First-principles data

DFT-r2SCAN run on BaSrRu2O8 (barium strontium ruthenium oxide) [#148] finished: energy above hull = 78 meV/atom, cohesive energy = 5.00 eV/atom, density = 4.72 g/cm³
DFT-r2SCAN run on intermetallic WNi2RhPt2 [#26] finished: mean Bader charge (W) = 1.13 e, mean Bader charge (Ni) = 0.10 e, mean Bader charge (Rh) = -0.44 e, mean Bader charge (Pt) = -0.45 e
DFT-r2SCAN run on intermetallic VPd9Zn2 [#123] finished: magnetic moment = 0.00 μB/atom
r2SCAN shifted to the HSE06 gap run on SrZnOSe [#186] finished: refractive index at 589 nm (across c) = 2.33, refractive index at 589 nm (along c) = 2.12
DFT-r2SCAN run on KNd(SO4)2·H2O [#14] finished: field gradient Vzz (K) = -1.66 ×10²¹ V/m², field gradient's asymmetry (K) = 0.34, quadrupole coupling size (K) = 2.42 MHz, highest NQR line (K) = 1.23 MHz
r2SCAN+rVV10 run on K3Gd(C2O4)3·3H2O [#2] finished: volume = 11.7 Å³/atom
r2SCAN+rVV10 run on Ag2SiTeS4 [#1] finished: elastic constant (C44) = 17.5 GPa, elastic constant (C55) = 22.3 GPa, elastic constant (C66) = 17.0 GPa, elastic constant (C14) = 1.7 GPa, elastic constant (C15) = -11.7 GPa, elastic constant (C16) = -9.7 GPa
r2SCAN+U run on Li2MnV(PO4)2F2 [#2] finished: field gradient Vzz (Li) = 0.128 ×10²¹ V/m², field gradient's asymmetry (Li) = 0.31, quadrupole coupling size (Li) = 0.124 MHz, highest NQR line (Li) = 0.063 MHz, field gradient Vzz (Mn) = -2.57 ×10²¹ V/m², field gradient's asymmetry (Mn) = 0.85
DFT-r2SCAN run on Ba3Ir4Ga4 [I-43m] finished: unscreened plasma energy of free electrons = 2.97 eV, lowest plasmon = 11.86 eV, plasmonic quality −ε1/ε2 at 633 nm = 0.03, sunlight absorbed by an opaque piece = 49 %, daylight through a 10 nm film = 37 %, mean interband ε2 from 800 to 2500 nm = 28
DFT-r2SCAN run on intermetallic Mg2Ag4Au3 [#12] finished: states at Fermi level with spin-orbit coupling = 0.26 per eV per atom
DFT-r2SCAN run on SrCoOSe [#186] finished: elastic constant (C11) = 114 GPa, elastic constant (C12) = 52.8 GPa, elastic constant (C13) = 41.1 GPa, elastic constant (C33) = 85.0 GPa, elastic constant (C44) = 33.5 GPa
DFT-r2SCAN run on Ti2TaMo3 [Cmmm] finished: volume = 16.1 Å³/atom